Computed values

r²SCAN gives PdBi3 (C2/c) an average volume per atom of 28 Å³ per atom.

r²SCAN predicts that monoclinic RbCuGaSb2O8 (Pm, No. 6) has a percentage of total facet area from the dominant form in the equilibrium morphology of 51 %.

r²SCAN predicts that the (20-21) face of trigonal Ti2TaO2N (P3_121, No. 152) has a work function of 3.8 eV.

r²SCAN gives ZnBeTe2 (R3m) a density of 5.34 g/cm³, an energy relative to competing phases of 29 meV per atom and a crystal binding energy relative to isolated atoms of 2.94 eV per atom.

HSE predicts that tetragonal In14AlSb3As12 (I-4, No. 82) has a magnetic moment of 0.0 Bohr magnetons per atom.

r²SCAN gives Sc2Pt8Si3Bi2 (Cmce) a magnetic moment of 0.0 Bohr magnetons per atom.

r2SCAN+rVV10 gives the (101) face of tetragonal InAsS4 (I-4, No. 82) (remark: may be polar) an E_surf of 0.5 J m⁻².

r²SCAN gives the (114) face of tetragonal PdAu6In (I4/mmm, No. 139) (slab: large) a r²SCAN adsorption energy of H of -0.02 eV, a r²SCAN adsorption energy of O of 1.55 eV and an E_ads(H) − E_ads(O) (r2SCAN) of -1.57 eV.

r²SCAN gives Ge3N4 (P-6) an average volume per atom of 13 Å³ per atom.

r²SCAN predicts that hexagonal Ti2Fe3Al (P6_3/mmc, No. 194) has an average volume per atom of 14 Å³ per atom.

r2SCAN+U predicts that monoclinic Y7Cu16MoO32 (C2, No. 5) has a bulk modulus B of 181 GPa.

r2SCAN+rVV10 gives trigonal beryllium carbonate (BeCO3) (P3_121, No. 152) a magnetic moment of 0.0 Bohr magnetons per atom.